First-principles data

We ran r2SCAN+rVV10 on the etch step CCl4(g) → CCl3 (on 2 Ti) + Cl (on 1 Ti), where the CCl3 is held only through its Cl, with no bond from its C to the surface (CCl4 breaking its C-Cl bond) on pristine tetragonal SrTiO<sub>3</sub>(001) with TiO<sub>2</sub> termination (1.21 nm² cell) (remark: not checked against measurements) and found that its pre-reaction adsorption energy, negative for a bound state is -0.70 eV, its reaction energy referenced to the separated reactants is 0.24 eV and its net energy change ΔE from infinitely separated reactants to the lowest-energy product structure found for the same dissociation (whether or not bonded as in the equation) is -2.80 eV.
We ran HSE06 ΔSCF on r2SCAN geometries on the nearest metal to an H on metal at an O vacancy holding two H (charge 0) in In-Ga-Zn oxide (amorphous, 1:3:2 metal atomic ratio) (remark: not checked against measurements; a learned potential made the glass; some sites aren't minima in HSE06; some sites include a lasting rearrangement of the glass) and found that its Ga 2p ⟨ΔE<sub>b</sub>⟩ over 10 Ga sites (zero at the mean Ga binding energy of the film without defects) is 0.06 eV, its minimum Ga 2p core-level binding-energy shift over 10 Ga sites (relative to the Ga mean in the defect-free film) is -0.42 eV, its highest Ga 2p core-level shift among 10 Ga sites, relative to the mean Ga 2p binding energy of the defect-free film is 0.55 eV and its Ga 2p ΔBE spread (1σ over the 10 selected sites that are Ga) is 0.32 eV.